Calculated properties

Crystal  Symmetry  System  Functional  Remark  Result
wurtzite AlN  -  sulfur substitutional on nitrogen complexed with a hafnium substitutional on aluminum, in its lowest form at each charge  DD-r2SCAN  the pair may not be bound; not checked against measurements  P<sub>min</sub> (q = +2, E<sub>F</sub> at VBM), lowest principal value of the elastic dipole tensor P<sub>ij</sub> (P > 0 for expansion) 26.2 eV; middle principal elastic dipole moment at charge +2, Fermi level at VBM (sign convention: positive expands the crystal) 26.2 eV; P<sub>1</sub> in the +2 charge state for E<sub>F</sub> = E<sub>v</sub> (elastic dipole principal values ordered P<sub>1</sub> ≥ P<sub>2</sub> ≥ P<sub>3</sub>, positive for dilatation of the crystal) 31.2 eV
rhombohedral LaAlO<sub>3</sub>  -  bismuth substitutional on aluminum, in its lowest form at each charge  DD-r2SCAN  rough, as the host's stress is far from linear; not checked against measurements  P<sub>min</sub> (q = +2, E<sub>F</sub> at VBM), lowest principal value of the elastic dipole tensor P<sub>ij</sub> (P > 0 for expansion) 22.7 eV; middle principal elastic dipole moment at charge +2, Fermi level at VBM (sign convention: positive expands the crystal) 26.2 eV; P<sub>1</sub> in the +2 charge state for E<sub>F</sub> = E<sub>v</sub> (elastic dipole principal values ordered P<sub>1</sub> ≥ P<sub>2</sub> ≥ P<sub>3</sub>, positive for dilatation of the crystal) 26.2 eV
rutile SnO2  P42/mnm  Ga on Sn's site next to In on Sn's site, in its lowest form at each charge  DFT-HSE06  the pair may not be bound; not checked against measurements  P<sub>min</sub> (q = -2, E<sub>F</sub> at VBM), lowest principal value of the elastic dipole tensor P<sub>ij</sub> (P > 0 for expansion) 0.2 eV; middle principal elastic dipole moment at charge -2, Fermi level at VBM (sign convention: positive expands the crystal) 0.6 eV; P<sub>1</sub> in the -2 charge state for E<sub>F</sub> = E<sub>v</sub> (elastic dipole principal values ordered P<sub>1</sub> ≥ P<sub>2</sub> ≥ P<sub>3</sub>, positive for dilatation of the crystal) 3.5 eV
m-HfO<sub>2</sub>  -  yttrium substitutional on hafnium complexed with a lutetium substitutional on hafnium, in its lowest form at each charge  DFT-HSE06  the pair may not be bound; not checked against measurements  P<sub>min</sub> (q = -2, E<sub>F</sub> at VBM), lowest principal value of the elastic dipole tensor P<sub>ij</sub> (P > 0 for expansion) 12.4 eV; middle principal elastic dipole moment at charge -2, Fermi level at VBM (sign convention: positive expands the crystal) 16.8 eV; P<sub>1</sub> in the -2 charge state for E<sub>F</sub> = E<sub>v</sub> (elastic dipole principal values ordered P<sub>1</sub> ≥ P<sub>2</sub> ≥ P<sub>3</sub>, positive for dilatation of the crystal) 23.2 eV
diamond cubic Si  -  interstitial nitrogen complexed with a substitutional bismuth atom, in its lowest form at each charge  DFT-HSE06  -  P<sub>min</sub> (q = +1, E<sub>F</sub> at VBM), lowest principal value of the elastic dipole tensor P<sub>ij</sub> (P > 0 for expansion) 5.5 eV; middle principal elastic dipole moment at charge +1, Fermi level at VBM (sign convention: positive expands the crystal) 13.1 eV; P<sub>1</sub> in the +1 charge state for E<sub>F</sub> = E<sub>v</sub> (elastic dipole principal values ordered P<sub>1</sub> ≥ P<sub>2</sub> ≥ P<sub>3</sub>, positive for dilatation of the crystal) 21.7 eV
monoclinic ZrO<sub>2</sub>  -  tantalum substitutional on zirconium complexed with a strontium substitutional on zirconium, in its lowest form at each charge  DFT-r2SCAN  the supercell may bias an open shell's anisotropy; not checked against measurements  P<sub>min</sub> (q = -2, E<sub>F</sub> at VBM), lowest principal value of the elastic dipole tensor P<sub>ij</sub> (P > 0 for expansion) 6.9 eV; middle principal elastic dipole moment at charge -2, Fermi level at VBM (sign convention: positive expands the crystal) 12.2 eV; P<sub>1</sub> in the -2 charge state for E<sub>F</sub> = E<sub>v</sub> (elastic dipole principal values ordered P<sub>1</sub> ≥ P<sub>2</sub> ≥ P<sub>3</sub>, positive for dilatation of the crystal) 20.3 eV
hexagonal La2O3  P-3m1  Zr on La's site next to a vacancy of O, in its lowest form at each charge  DFT-HSE06  the supercell may bias an open shell's anisotropy; not checked against measurements  P<sub>min</sub> (q = +2, E<sub>F</sub> at VBM), lowest principal value of the elastic dipole tensor P<sub>ij</sub> (P > 0 for expansion) -11.2 eV; middle principal elastic dipole moment at charge +2, Fermi level at VBM (sign convention: positive expands the crystal) -11.2 eV; P<sub>1</sub> in the +2 charge state for E<sub>F</sub> = E<sub>v</sub> (elastic dipole principal values ordered P<sub>1</sub> ≥ P<sub>2</sub> ≥ P<sub>3</sub>, positive for dilatation of the crystal) -1.6 eV
alpha-quartz GeO<sub>2</sub>  -  interstitial hydrogen complexed with a hafnium substitutional on germanium, in its lowest form at each charge  DFT-r2SCAN  not checked against measurements  P<sub>min</sub> (q = +1, E<sub>F</sub> at VBM), lowest principal value of the elastic dipole tensor P<sub>ij</sub> (P > 0 for expansion) 0.5 eV; middle principal elastic dipole moment at charge +1, Fermi level at VBM (sign convention: positive expands the crystal) 3.4 eV; P<sub>1</sub> in the +1 charge state for E<sub>F</sub> = E<sub>v</sub> (elastic dipole principal values ordered P<sub>1</sub> ≥ P<sub>2</sub> ≥ P<sub>3</sub>, positive for dilatation of the crystal) 6.6 eV
beta-Ga<sub>2</sub>O<sub>3</sub>  -  vacancy on the oxygen sublattice complexed with a sulfur substitutional on oxygen, in its lowest form at each charge  DD-r2SCAN  not checked against measurements  P<sub>min</sub> (q = +2, E<sub>F</sub> at VBM), lowest principal value of the elastic dipole tensor P<sub>ij</sub> (P > 0 for expansion) 12.0 eV; middle principal elastic dipole moment at charge +2, Fermi level at VBM (sign convention: positive expands the crystal) 19.8 eV; P<sub>1</sub> in the +2 charge state for E<sub>F</sub> = E<sub>v</sub> (elastic dipole principal values ordered P<sub>1</sub> ≥ P<sub>2</sub> ≥ P<sub>3</sub>, positive for dilatation of the crystal) 28.3 eV
wurtzite ZnO  -  native zinc interstitial complexed with a nitrogen substitutional on oxygen, in its lowest form at each charge  DFT-HSE06  not checked against measurements  P<sub>min</sub> (q = +1, E<sub>F</sub> at VBM), lowest principal value of the elastic dipole tensor P<sub>ij</sub> (P > 0 for expansion) 10.0 eV; middle principal elastic dipole moment at charge +1, Fermi level at VBM (sign convention: positive expands the crystal) 13.0 eV; P<sub>1</sub> in the +1 charge state for E<sub>F</sub> = E<sub>v</sub> (elastic dipole principal values ordered P<sub>1</sub> ≥ P<sub>2</sub> ≥ P<sub>3</sub>, positive for dilatation of the crystal) 14.0 eV
3C-SiC  F-43m  Al on Si's site next to Al on Si's site, in its lowest form at each charge  HSEsol  not checked against measurements  P<sub>min</sub> (q = -1, E<sub>F</sub> at VBM), lowest principal value of the elastic dipole tensor P<sub>ij</sub> (P > 0 for expansion) 4.0 eV; middle principal elastic dipole moment at charge -1, Fermi level at VBM (sign convention: positive expands the crystal) 14.2 eV; P<sub>1</sub> in the -1 charge state for E<sub>F</sub> = E<sub>v</sub> (elastic dipole principal values ordered P<sub>1</sub> ≥ P<sub>2</sub> ≥ P<sub>3</sub>, positive for dilatation of the crystal) 14.4 eV
zinc-blende GaP  F-43m  tin substitutional on phosphorus, in its lowest form at each charge  DFT-r2SCAN  not checked against measurements  lowest eigenvalue of the elastic dipole tensor in charge state 0 (positive for lattice expansion) 4.3 eV; intermediate principal elastic dipole component, charge 0 (sign convention: positive = expansive) 10.6 eV; maximum eigenvalue of the elastic dipole tensor P<sub>ij</sub> for q = 0 (positive = expansive) 10.6 eV